Simulation summary

Q: What does PBEsol give for TiTaVNbO$_{8}$ [Pmm2] (remark: doubtful: the cell and its end members may not have kept one structure)?
A: The ΔH$_{mix}$ relative to TiV$_{2}$NbO$_{8}$ (Pm) and TiTa$_{2}$NbO$_{8}$ (Pm) is -16.80 meV atom⁻¹.